DFT results

Compound	Symmetry	Method	net magnetic moment μ [Bohr magnetons per atom]	measured
hexagonal Gd₃Pt₂AuIn₃	P6̄2m	HSEsol	2.39	-
tetragonal Fe₅Ge₃	I4/mcm	WC	1.23	Fe5Ge3 (B8_2, P63/mmc): saturation moment per atom 1 μB (0 K)